1. tetragonal Fe2ZnAl in I-4m2, (100) surface, 5.4-Å-thick slab: GGA-PBEsol total magnetic moment per atom 1.12 μB/atom
2. TiAu, (100) thin film, t ≈ 14 Å, outermost Au atoms replaced with Cu: HSE12s (remark: doubtful) workfunction 3.84 eV